Computed values

compound & system & functional & remark & result \\
\hline
t-HfO2:La (P42/nmc) with 12.5% La on the cation sublattice and 3.12% charge-compensating V_O on the O sublattice & εxx = εyy = 0% referred to the polar phase's (111) plane, this phase's own lowest-energy orientation, one SQS realization, Hf28La4O62 & r2SCAN+rVV10 & the tetragonal cell is distorted, and is tetragonal only on average; nearer to cubic than to tetragonal & mean BEC of La 4.22 e; mean BEC of Hf 5.20 e; mean BEC of O -2.62 e \\
m-Hf0.5Zr0.5O2 (space group P21/c) with substitutional La at 6.25% and Sc at 6.25% of cation sites plus charge-compensating vacancies at 3.12% of O sites & fully relaxed Hf14Zr14La2Sc2O62 supercell, one special quasi-random structure & r2SCAN+rVV10 & - & mean BEC of La 4.24 e; mean BEC of Hf 5.11 e; mean BEC of Zr 5.23 e; mean BEC of Sc 3.92 e; mean BEC of O -2.60 e \\
La–Sc co-doped polar o-phase Hf0.5Zr0.5O2 (Pca2_1) with La on 3.12% and Sc on 3.12% of cation sites, compensated by vacancies on 1.56% of O sites & fully relaxed Hf15Zr15LaScO63 supercell, one special quasi-random structure & r2SCAN+rVV10 & - & mean BEC of La 4.25 e; mean BEC of Hf 5.23 e; mean BEC of Zr 5.31 e; mean BEC of Sc 4.04 e; mean BEC of O -2.64 e \\
polar orthorhombic (Pca21) ZrO2 with La on 6.25% of the cation sites and Nb on 6.25% of the cation sites & film orientation (001), 0% biaxial strain, Zr28La2Nb2O64 simulation cell, one quasi-random structure & r2SCAN+rVV10 & - & mean BEC of La 4.36 e; mean BEC of Zr 5.40 e; mean BEC of Nb 6.27 e; mean BEC of O -2.70 e \\
t-Hf0.5Zr0.5O2 (space group P42/nmc) co-doped with 12.5% La and 6.25% Ce on cation sites plus 3.12% compensating V_O per O site & fully relaxed Hf13Zr13La4Ce2O62 supercell, one special quasi-random structure & r2SCAN+rVV10 & the tetragonal cell is distorted, and is tetragonal only on average & mean BEC of La 4.23 e; mean BEC of Hf 5.27 e; mean BEC of Zr 5.39 e; mean BEC of Ce 5.29 e; mean BEC of O -2.68 e \\
lanthanum-doped HfO2 in the polar Pca2_1 phase, La on 6.25% of cation sites with compensating V_O on 1.56% of O sites & film orientation (111), -1% biaxial strain, Hf30La2O63 simulation cell, one quasi-random structure & r2SCAN+rVV10 & - & mean BEC of La 4.31 e; mean BEC of Hf 5.18 e; mean BEC of O -2.60 e \\
(La, Ta) co-doped monoclinic ZrO2 (P21/c) with 6.25% La and 6.25% Ta on the cation sites & εxx = εyy = +2% referred to the polar phase's (001) plane, this phase's own lowest-energy orientation, one SQS realization, Zr28La2Ta2O64 & r2SCAN+rVV10 & - & mean BEC of La 4.34 e; mean BEC of Zr 5.32 e; mean BEC of Ta 6.34 e; mean BEC of O -2.66 e \\
polar orthorhombic (Pca21) HfO2 with La on 6.25% of the cation sites and Nb on 6.25% of the cation sites & film orientation (001), -2% biaxial strain, Hf28La2Nb2O64 simulation cell, one quasi-random structure & r2SCAN+rVV10 & - & mean BEC of La 4.38 e; mean BEC of Hf 5.24 e; mean BEC of Nb 6.20 e; mean BEC of O -2.62 e \\
monoclinic (P21/c) ZrO2 with La on 6.25% of the cation sites and W on 3.12% of the cation sites & stress-free, one quasi-random Zr29La2WO64 cell & r2SCAN+rVV10 & - & mean BEC of La 4.35 e; mean BEC of Zr 5.33 e; mean BEC of W 6.72 e; mean BEC of O -2.66 e \\
tetragonal (P42/nmc) ZrO2 with La on 6.25% of the cation sites and compensating vacancies on 1.56% of the O sites & clamped to the polar phase's (111) plane at -1% biaxial strain, in its own lowest orientation, one quasi-random Zr30La2O63 cell & r2SCAN+rVV10 & - & mean BEC of La 4.28 e; mean BEC of Zr 5.42 e; mean BEC of O -2.72 e \\
polar orthorhombic (Pca21) ZrO2 with La on 6.25% of the cation sites and Nb on 6.25% of the cation sites & fully relaxed Zr28La2Nb2O64 supercell, one special quasi-random structure & r2SCAN+rVV10 & - & mean BEC of La 4.36 e; mean BEC of Zr 5.40 e; mean BEC of Nb 6.27 e; mean BEC of O -2.69 e \\
monoclinic (P21/c) HfO2 with La on 12.5% of the cation sites and compensating vacancies on 3.12% of the O sites & stress-free, one quasi-random Hf28La4O62 cell & r2SCAN+rVV10 & - & mean BEC of La 4.26 e; mean BEC of Hf 5.09 e; mean BEC of O -2.57 e \\
monoclinic (P21/c) ZrO2 with La on 12.5% of the cation sites and compensating vacancies on 3.12% of the O sites & clamped to the polar phase's (001) plane at -2% biaxial strain, in its own lowest orientation, one quasi-random Zr28La4O62 cell & r2SCAN+rVV10 & - & mean BEC of La 4.32 e; mean BEC of Zr 5.27 e; mean BEC of O -2.66 e \\
tetragonal (P42/nmc) HfO2 with La on 6.25% of the cation sites, Sc on 6.25% of the cation sites and compensating vacancies on 3.12% of the O sites & stress-free, one quasi-random Hf28La2Sc2O62 cell & r2SCAN+rVV10 & the tetragonal cell is distorted, and is tetragonal only on average & mean BEC of La 4.25 e; mean BEC of Hf 5.20 e; mean BEC of Sc 3.89 e; mean BEC of O -2.61 e \\
t-Hf0.5Zr0.5O2 (space group P42/nmc) co-doped with 12.5% La and 6.25% Ge on cation sites plus 3.12% compensating V_O per O site & fully relaxed Hf13Zr13La4Ge2O62 supercell, one special quasi-random structure & r2SCAN+rVV10 & the tetragonal cell is distorted, and is tetragonal only on average; the atoms moved further after the cell was relaxed, which leaves some stress & mean BEC of La 4.26 e; mean BEC of Hf 5.23 e; mean BEC of Zr 5.28 e; mean BEC of Ge 3.91 e; mean BEC of O -2.61 e \\
t-Hf0.5Zr0.5O2:La (P42/nmc) with 6.25% La on the cation sublattice and 1.56% charge-compensating V_O on the O sublattice & εxx = εyy = +1% referred to the polar phase's (111) plane, this phase's own lowest-energy orientation, one SQS realization, Hf15Zr15La2O63 & r2SCAN+rVV10 & the tetragonal cell is distorted, and is tetragonal only on average & mean BEC of La 4.25 e; mean BEC of Hf 5.22 e; mean BEC of Zr 5.35 e; mean BEC of O -2.65 e \\
tetragonal (P42/nmc) ZrO2 with La on 3.12% of the cation sites, Ga on 3.12% of the cation sites and compensating vacancies on 1.56% of the O sites & stress-free, one quasi-random Zr30LaGaO63 cell & r2SCAN+rVV10 & - & mean BEC of La 4.25 e; mean BEC of Zr 5.41 e; mean BEC of Ga 3.27 e; mean BEC of O -2.70 e \\
Hf0.5Zr0.5O2 in the tetragonal P42/nmc phase with 3.12% lanthanum and 3.12% tantalum substitution on the cation sublattice & fully relaxed Hf15Zr15LaTaO64 supercell, one special quasi-random structure & r2SCAN+rVV10 & - & mean BEC of La 4.23 e; mean BEC of Hf 5.32 e; mean BEC of Zr 5.40 e; mean BEC of Ta 6.12 e; mean BEC of O -2.68 e \\
t-Hf0.5Zr0.5O2 (space group P42/nmc) co-doped with 6.25% La and 3.12% Ce on cation sites plus 1.56% compensating V_O per O site & fully relaxed Zr15Hf14La2CeO63 supercell, one special quasi-random structure & r2SCAN+rVV10 & - & mean BEC of La 4.24 e; mean BEC of Hf 5.28 e; mean BEC of Zr 5.41 e; mean BEC of Ce 5.28 e; mean BEC of O -2.68 e \\
polar orthorhombic (Pca21) ZrO2 with La on 6.25% of the cation sites and Mo on 3.12% of the cation sites & fully relaxed Zr29La2MoO64 supercell, one special quasi-random structure & r2SCAN+rVV10 & - & mean BEC of La 4.37 e; mean BEC of Zr 5.40 e; mean BEC of Mo 6.40 e; mean BEC of O -2.68 e \\
t-phase (P42/nmc) ZrO2 with La dopants on 6.25% of cation sites and both compensating (1.56%) and uncompensated (1.56%) vacancies on the O sublattice & fully relaxed Zr30La2O62 supercell, one special quasi-random structure & r2SCAN+rVV10 & - & mean BEC of La 4.24 e; mean BEC of Zr 5.36 e; mean BEC of O -2.73 e \\
La–Al co-doped polar o-phase HfO2 (Pca2_1) with La on 3.12% and Al on 3.12% of cation sites, compensated by vacancies on 1.56% of O sites & fully relaxed Hf30LaAlO63 supercell, one special quasi-random structure & r2SCAN+rVV10 & - & mean BEC of La 4.24 e; mean BEC of Hf 5.17 e; mean BEC of Al 3.37 e; mean BEC of O -2.58 e \\
La–Al co-doped polar o-phase Hf0.5Zr0.5O2 (Pca2_1) with La on 3.12% and Al on 3.12% of cation sites, compensated by vacancies on 1.56% of O sites & fully relaxed Hf15Zr15LaAlO63 supercell, one special quasi-random structure & r2SCAN+rVV10 & - & mean BEC of La 4.24 e; mean BEC of Hf 5.21 e; mean BEC of Zr 5.31 e; mean BEC of Al 3.38 e; mean BEC of O -2.63 e \\
HfO2 in the tetragonal P42/nmc phase with 3.12% lanthanum and 3.12% niobium substitution on the cation sublattice & fully relaxed Hf30LaNbO64 supercell, one special quasi-random structure & r2SCAN+rVV10 & the tetragonal cell is distorted, and is tetragonal only on average & mean BEC of La 4.24 e; mean BEC of Hf 5.24 e; mean BEC of Nb 5.90 e; mean BEC of O -2.61 e \\